First-principles data

A vacancy–N defect pair (V(La)–N(O)) in hexagonal lanthanum(III) oxide in P-3m1, No. 164 (charge +1, at a 4-fold site of O, C1 symmetry) was studied in r²SCAN, where its mean N–O distance (defect N to 2 O neighbours) equals 1.372 Å and its total spin magnetic moment equals 1 Bohr magnetons.